Cd3S3TeZn (space group Pm), (010) plane strained biaxially by +1%, remaining dimensions unchanged by Stillinger-Weber (force field) -> lowest optical phonon at the zone centre (negative if imaginary) 78.54 cm⁻¹
Cr2AlB (space group P63/mmc), +1.6% uniaxial strain along [11-20], other dimensions held by r²SCAN -> lowest optical phonon at the zone centre (negative if imaginary) 117.1 cm⁻¹